DFT results

At the r²SCAN level, Sc3Pd2AlGa3 [P-6] (remark: doubtful: the cell and its end members may not have kept one structure) shows an enthalpy of mixing ΔH_mix from the P-6 end members Sc3Pd2Ga4 and Sc3Pd2Al4 of 33.42 meV/atom.